First-principles data

| Formula | Symmetry | Case | Theory | Remark | Energy of substitution [eV] |
|---|---|---|---|---|---|
| Zr2TiGeO8 | I-4 | Sb substituting for Ge, 1 in 4 | DFT (r2SCAN) | doubtful | 3.2 |